Computed values

* thortveitite-type Mg2As2O7: r2SCAN volumetric mass density 3.97 g/cm^3, E_hull (compound itself excluded from the hull) -3 meV/atom, cohesive energy per atom 4.69 eV atom⁻¹ [expt.: density 4.004 g/cm³ (thortveitite type, X-ray density)]
* rhombohedral Sc2AsTe (R-3m): r2SCAN volumetric mass density 5.29 g/cm^3, E_hull (compound itself excluded from the hull) 38 meV/atom, cohesive energy per atom 4.81 eV atom⁻¹, DOS at EF 0.47 per eV per atom
* trigonal Tl2SnSb2S6 (P-3): r2SCAN+rVV10 volumetric mass density 5.42 g/cm^3, E_hull (compound itself excluded from the hull) 19 meV/atom, cohesive energy per atom 3.33 eV atom⁻¹
* MgIn2O4 (Pnma): r2SCAN volumetric mass density 6.41 g/cm^3, E_hull (compound itself excluded from the hull) 172 meV/atom, cohesive energy per atom 4.54 eV atom⁻¹
* Hg2Cd3SeS4 (I-4m2): r2SCAN+rVV10 volumetric mass density 6.06 g/cm^3, E_hull (compound itself excluded from the hull) 20 meV/atom, cohesive energy per atom 2.60 eV atom⁻¹
* BiScTe3 (R3m): optB88-vdW volumetric mass density 6.46 g/cm^3, E_hull (compound itself excluded from the hull) 23 meV/atom
* monoclinic Y2VO5 (C2/c): r2SCAN+U volumetric mass density 4.57 g/cm^3, E_hull (compound itself excluded from the hull) 68 meV/atom
* tetragonal Ti5GeSi2 (I4/mcm): r2SCAN volumetric mass density 4.91 g/cm^3, E_hull (compound itself excluded from the hull) 31 meV/atom, cohesive energy per atom 5.33 eV atom⁻¹, DOS at EF 0.67 per eV per atom
* B2 NiAl: r2SCAN volumetric mass density 6.06 g/cm^3, E_hull (compound itself excluded from the hull) -57 meV/atom, cohesive energy per atom 4.80 eV atom⁻¹, DOS at EF 0.395 per eV per atom [expt.: density 5.86 g/cm³]
* cubic CuSc5S8 (F-43m): r2SCAN volumetric mass density 3.06 g/cm^3, E_hull (compound itself excluded from the hull) 40 meV/atom, cohesive energy per atom 5.36 eV atom⁻¹
* rhombohedral Y2Cu17 (R-3m): r2SCAN volumetric mass density 8.20 g/cm^3, E_hull (compound itself excluded from the hull) 9 meV/atom, cohesive energy per atom 4.03 eV atom⁻¹, DOS at EF 0.44 per eV per atom
* monoclinic HgTe2O2F10 (C2/c): r2SCAN+rVV10 volumetric mass density 5.06 g/cm^3, E_hull (compound itself excluded from the hull) -11 meV/atom, cohesive energy per atom 3.27 eV atom⁻¹